DFT results

r²SCAN predicts that Ga$_{2}$Sc (Imma) has a magnetic moment of 0.00 Bohr magnetons per atom.

r2SCAN+rVV10, for the best-conducting or the mean polarisation gives Hf$_{2}$BCl$_{2}$ (R$\bar{3}$m) (wavelength: 633, thickness: 10) a lowest plasmon energy for the most conductive or the average polarisation of 11.72 eV and a photon energy at which the interband ε$_{2}$ reaches 1 for the best-conducting or the mean polarization of 1.26 eV.